[Ga(CH4N2S)(H2O)5]³⁺(aq), octahedral, singlet, ligand bound by 1 S; ligand, in any protonation state: thiourea; B3LYP-D4/C-PCM with no outer waters; bond distance R(Ga–S) to the ligand: 2.347 Å; shortest gallium–water bond length: 2.027 Å; longest Ga–water bond distance: 2.049 Å